DFT results

Crystal  Space group  Functional  Result  lab value
Te  Pm-3m, cubic  r2SCAN+rVV10  density 6.64 g/cm³; cohesive energy 2.44 eV/atom; states at Fermi level 0.541 per eV per atom  Te (P3121): cohesive energy 46 kcal/mol, or 1.99 eV per atom (heat of sublimation); Te (hexagonal-rhombohedral, P3121): density 6.24 g/cm³ (293 K)
MgAuBi  F-43m, cubic  DFT-r2SCAN  density 9.74 g/cm³; energy above competing phases 57 meV/atom; cohesive energy 2.82 eV/atom; states at Fermi level 0.19 per eV per atom  -
DyTl3  P4/mmm, tetragonal  DFT-r2SCAN  density 11.60 g/cm³; states at Fermi level 0.708 per eV per atom  -
LiBeGe  P4/nmm, tetragonal  DFT-r2SCAN  density 3.46 g/cm³; energy above competing phases 81 meV/atom; cohesive energy 3.21 eV/atom; states at Fermi level 0.26 per eV per atom  -
ZrCuSn  P6_3mc, hexagonal  DFT-r2SCAN  density 8.06 g/cm³; cohesive energy 4.69 eV/atom; states at Fermi level 0.394 per eV per atom  -
CsBiTi2O6  P4/mmm, tetragonal  r2SCAN+rVV10  density 5.63 g/cm³; energy above competing phases 58 meV/atom; cohesive energy 5.68 eV/atom  -
Tl2MoO2F4  Cm  DFT-r2SCAN  density 6.78 g/cm³; energy above competing phases -31 meV/atom; cohesive energy 4.38 eV/atom  -
Sn(NH2)2F2  C2/m, monoclinic  r2SCAN+rVV10  density 3.79 g/cm³; energy above competing phases -38 meV/atom; cohesive energy 3.80 eV/atom  -